DFT results

BaPdAs₂ (space group Cmcm, #63) by HSE06 => theoretical E_g (direct) 0.77 eV
LiCaTaS₄ (space group I4̄, #82) by the Bethe-Salpeter equation (on r²SCAN's bands) => BSE-calculated electron–hole binding energy of the lowest-lying spin-singlet exciton 0.383 eV, singlet–triplet energy gap ΔE_ST 34.9 meV
BaRu₂O₆ (space group Fm3̄m, #225) by r²SCAN+rVV10 => heat of formation -1.53 eV atom⁻¹
Eu₆Sn₂NCl (space group Fm3̄m, #225) by r2SCAN => bulk modulus B_0 43 GPa
Ra₂GdBiO₆ (space group P6₃mc, #186) by r2SCAN (remark: the magnetic order is undecided) => largest site-resolved magnetic moment 6.81 μ_B, magnetisation μ_0M 0.45 T, energy change from FM to the most stable non-FM ordering 0.0 meV per magnetic atom
Cs₂Co₂O₅ (space group Cccm, #66) by r²SCAN+rVV10 => average volume per atom 19.3 Å³ per atom
SrPbBr₄ (space group P2₁, #4) by r²SCAN+rVV10 => heat of formation -1.73 eV atom⁻¹
Fe3Co4Si (space group Im-3m) by PBE => average volume per atom 11.3 Å³ per atom